First-principles data

With PBEsol, we obtain for rhombohedral Sc2MnVO6 (space group R3) a formation energy of -2.79 eV/atom. Calculations on monoclinic CaGeCl4 (space group C2/m) with rev-vdW-DF2 yield an electron effective mass of 0.68 m_e.